DFT results

crystal & case & theory & remark & result \\
\hline
a-Al$_{2}$O$_{3}$ with an OH site density of 7.2 sites/nm² & reaction C11H19O2* + H2 → Hthd + H* at a full inhibitor layer of 2,2,6,6-tetramethyl-3,5-heptanedione (enol) (bound by Hthd + OH* → C11H19O2* + H2O; 1.8 per nm²), 1.11 nm² surface unit cell & r2SCAN+rVV10 & crowded by its periodic images; one patch of a glass that a learned potential made; the slab has a lower form & H–O separation at the saddle point for the bond that forms 1.24 Å; H–Al separation at the saddle point for the bond that forms 1.71 Å; H-H separation in the transition state, bond broken in the reaction 0.94 Å; O-Al interatomic distance at the TS geometry (shorter of two bonds broken in the reaction) 1.85 Å; longer of the two scissile O–Al bond lengths in the TS geometry 3.42 Å; lower limit of the transition-state imaginary frequency 322 cm-1 \\
amorphous TiO$_{2}$ surface with an OH density of 4.1 nm⁻² and chemisorbed O-MoO$_{2}$(acac)* formed when MoO$_{2}$(acac)2 reacts at O-H* and releases Hacac & reaction MoO2(acac)* + H2 → MoHO(OH)(acac)*, 1.46 nm² surface unit cell & r2SCAN+rVV10 & one patch of a glass that a learned potential made; the precursor's own reaction is doubtful & H–O separation at the saddle point for the bond that forms 1.23 Å; Mo–H separation at the saddle point for the bond that forms 1.91 Å; H-H separation in the transition state, bond broken in the reaction 1.01 Å; lower limit of the transition-state imaginary frequency 1397 cm-1 \\
wurtzite CoO(0001) with 5.7 bridging OH per nm² (a model of native cobalt oxide) & reaction C6H11O* + H* → C6H12O at a full inhibitor layer of 3-hexyne (bound by hexyne + H* → C6H11*; 2.8 per nm²), 1.40 nm² surface unit cell & r2SCAN+rVV10 & the saddle may be that of another motion & H–O separation at the saddle point for the bond that forms 0.97 Å; d$_{TS}$(O–H) of the bond cleaved in the reaction 2.78 Å; d$_{TS}$(C–Co) of the bond cleaved in the reaction 2.51 Å; d$_{TS}$(O–Co) of the bond cleaved in the reaction 2.26 Å; lower limit of the transition-state imaginary frequency 321 cm-1; ZPVE contribution to the activation energy -0.03 eV \\
methylated amorphous SiO2 (a model of SiOCH), with 2.8 Si-CH3 and 1.4 OH per nm², carrying the product of O-H* + CoCp2 → O-Co(C5H5)* + CpH & reaction Co(C5H5)* + H2 → CoH(C5H5)* + H* (with that H on an atom that held the fragment), 1.45 nm² surface unit cell & r2SCAN+rVV10 & one patch of a glass that a learned potential made; the precursor's own reaction is doubtful; the slab may have a lower form & H–O separation at the saddle point for the bond that forms 1.19 Å; Co–H separation at the saddle point for the bond that forms 1.57 Å; H-H separation in the transition state, bond broken in the reaction 1.12 Å; lower limit of the transition-state imaginary frequency 962 cm-1 \\
amorphous MoO3 with 4.1 OH per nm² (a model of molybdenum's native oxide) & reaction C6H11O* + H2O → C6H12O + OH* at a full inhibitor layer of 3-hexyne (bound by hexyne + H* → C6H11*; 2.7 per nm²), 1.46 nm² cell & r2SCAN+rVV10 & one patch of a glass that a learned potential made; the reference surface relaxed to a lower form & H–O separation at the saddle point for the bond that forms 1.15 Å; O–Mo separation at the saddle point for the bond that forms 2.09 Å; d$_{TS}$(O–H) of the bond cleaved in the reaction 1.24 Å; d$_{TS}$(O–Mo) of the bond cleaved in the reaction 2.14 Å; lower limit of the transition-state imaginary frequency 855 cm-1; ΔZPE‡ relative to the separated reactants 0.00 eV \\
pristine Co(0001) & reaction C4H10O3P* + H2O → BuPO3H2 + OH* at a full inhibitor layer of butylphosphonic acid (bound by BuPO3H2 → PC4H10O3* + ½ H2; 5.4 per nm²), 1.47 nm² surface unit cell & r2SCAN+rVV10 & a structure isn't fully relaxed & H–O separation at the saddle point for the bond that forms 1.16 Å; d$_{TS}$(O–H) of the bond cleaved in the reaction 1.22 Å; O-Co interatomic distance at the TS geometry (shorter of two bonds broken in the reaction) 2.08 Å; longer of the two scissile O–Co bond lengths in the TS geometry 2.83 Å; lower limit of the transition-state imaginary frequency 415 cm-1; ΔZPE‡ relative to the separated reactants 0.03 eV \\
amorphous Ta$_{2}$O$_{5}$ surface of 4.7 OH/nm² carrying the O-MoO$_{2}$Br* product of the MoO$_{2}$Br$_{2}$ step O-H* + MoO$_{2}$Br$_{2}$ → O-MoO$_{2}$Br* + HBr & reaction MoO2Br* + H2 → MoHOBr(OH)*, 1.27 nm² surface unit cell & r2SCAN+rVV10 & one patch of a glass that a learned potential made; the precursor's own reaction is doubtful; the reference surface relaxed to a lower form; the slab has a lower form & H–O separation at the saddle point for the bond that forms 1.27 Å; Mo–H separation at the saddle point for the bond that forms 1.89 Å; H-H separation in the transition state, bond broken in the reaction 1.02 Å; lower limit of the transition-state imaginary frequency 1421 cm-1 \\
pristine Cu(111) & reaction C4H7O2* + H2O → nPrCOOH + OH* at a full inhibitor layer of butanoic acid (bound by nPrCOOH → C4H7O2* + ½ H2; 6.1 per nm²), 1.48 nm² surface unit cell & r2SCAN+rVV10 & - & H–O separation at the saddle point for the bond that forms 1.17 Å; d$_{TS}$(O–H) of the bond cleaved in the reaction 1.21 Å; smallest of the 3 scissile oxygen–copper bond distances at the transition state 2.11 Å; longest oxygen–copper distance in the transition state among the 3 such bonds broken in the reaction 3.32 Å; lower limit of the transition-state imaginary frequency 396 cm-1; ΔZPE‡ relative to the separated reactants -0.01 eV \\
bare TiN(100) & reaction C4H10O3P* + H2 → BuPO3H2 + H* at a full inhibitor layer of butylphosphonic acid (bound by BuPO3H2 → PC4H10O3* + ½ H2; 5.6 per nm²), 1.78 nm² cell & r2SCAN+rVV10 & - & H–O separation at the saddle point for the bond that forms 1.01 Å; H-H separation in the transition state, bond broken in the reaction 1.35 Å; O-Ti interatomic distance at the TS geometry (shorter of two bonds broken in the reaction) 2.19 Å; longer of the two scissile O–Ti bond lengths in the TS geometry 2.19 Å; lower limit of the transition-state imaginary frequency 478 cm-1; ΔZPE‡ relative to the separated reactants 0.14 eV \\
model native oxide of copper, Cu$_{2}$O(100) with 5.6 bridging OH per nm², holding the surface product of O-H* + MoO$_{2}$Br$_{2}$ → O-MoO$_{2}$Br* + HBr & reaction MoO2Br* + H2 → MoHOBr(OH)*, 1.43 nm² surface unit cell & r2SCAN+rVV10 & - & H–O separation at the saddle point for the bond that forms 1.24 Å; Mo–H separation at the saddle point for the bond that forms 1.90 Å; H-H separation in the transition state, bond broken in the reaction 1.07 Å; lower limit of the transition-state imaginary frequency 1528 cm-1 \\
MoOF$_{4}$-reacted AlN(0001) (N-H* → N-MoOF$_{3}$*, HF byproduct) with an initial termination of NH$_{2}$ on 3/4 and NH$_{3}$ on 1/4 of the top Al sites & reaction MoOF3* + H2 → MoHF3(OH)*, 1.00 nm² surface unit cell & r2SCAN+rVV10 & the polar slab has an unscreened field; the precursor's own reaction is doubtful; the reference surface relaxed to a lower form & H–O separation at the saddle point for the bond that forms 1.12 Å; Mo–H separation at the saddle point for the bond that forms 1.98 Å; H-H separation in the transition state, bond broken in the reaction 1.21 Å; lower limit of the transition-state imaginary frequency 1193 cm-1 \\
Si(110), with one H on each top Si atom & reaction Si-H* + RuO4 → Si-(RuO4·H)*, 1.25 nm² cell & r2SCAN+rVV10 & - & H–O separation at the saddle point for the bond that forms 1.79 Å; O–Si separation at the saddle point for the bond that forms 2.40 Å; d$_{TS}$(Si–H) of the bond cleaved in the reaction 1.54 Å; lower limit of the transition-state imaginary frequency 130 cm-1; ΔZPE‡ relative to the separated reactants -0.02 eV \\